First-principles data

## Rh5PtGa4 (space group No. 123)
DFT (r2SCAN) results
resistivity times mean free path along worst axis: 39.3 ×10⁻¹⁶ Ω m²
spin polarisation of current: 3 %

## V2GaC (space group No. 194)
DFT (r2SCAN) results
electrons per atom (filled shells, V 3d): 3.9
band centre from the Fermi level (filled shells, V 3d): -2.68 eV
electrons per atom (filled shells, Ga 4s): 1.2
band centre from the Fermi level (filled shells, Ga 4s): -6.63 eV
electrons per atom (filled shells, Ga 4p): 2.3
band centre from the Fermi level (filled shells, Ga 4p): -3.52 eV